DFT results

Ti2NiZn (space group P4/mmm) was studied in PBEsol, where its average DOS within approximately ±0.2 eV of the Fermi level equals 1.218 states/eV per atom and its mean Fermi speed equals 2.054 10⁵ m/s.
KSbP2 (space group Fd-3m) was studied in SevenNet-l3i5 (machine-learned potential) (remark: without LO-TO splitting), where its highest-frequency Γ mode without LO–TO splitting equals 337 cm⁻¹.
Within PBEsol, PbSnAs2 (space group R3m) is found to have an average DOS within approximately ±0.2 eV of the Fermi level of 0.479 states/eV per atom.
MgAl2SiO6 (space group P-3m1) (biaxial ε∥ = +1.5%, (0001) plane) was studied in r²SCAN, where its calculated minimum direct band gap equals 1.629 eV.
anatase-type ZrO2 (space group I41/amd) (uniaxially strained by -2.25% along [001]) was studied in rigid-ion Morse (force field), where its E_strain equals 4.144 meV per atom and its σ_uniaxial (tensile > 0) equals -4.133 GPa.
Experiment gives unstrained Y2Si2O7 (γ, P21/c) a density of 4.04 g/cm³ (theoretical (X-ray) density). γ-Y2Si2O7 (biaxial ε∥ = -1.5%, (001) plane) was studied in PBEsol, where its lattice constant a equals 4.637 Å, its b-axis length equals 10.66 Å, its lattice constant c equals 5.660 Å, its volumetric mass density equals 4.134 g cm⁻³, its mean NN distance equals 1.738 Å and its d_min(O–first shell) equals 1.625 Å.
Within HSE06@PBE, MgZnSSe (space group P3m1) (-1.5% biaxial strain in the (0001) plane) is found to have a calculated VBM–CBM gap of 2.62 eV.
Ba2Si3C (space group R32) was studied in LDA (remark: doubtful: it includes the strain energy of another functional's geometry), where its enthalpy of formation equals 0.00 eV/atom.